Simulation summary

O vacancy near the SiO₂ interface on the polar faces of 4H-SiC (model 3), depth 3.8 Å in a-SiO₂ from interface 1, on Si-face 4H-SiC (0001), site with 2 Si bonds / TASK (remark: one site in one model; shallow levels aren't counted; includes a wider rearrangement of the stack; its rebonding leaves an atom further out short of a bond) / equilibrium defect charge at E_F − E_V = 0, referenced to the 4H-SiC valence band 2 e / equilibrium charge state at E_F = E_C in 4H-SiC 0.00 e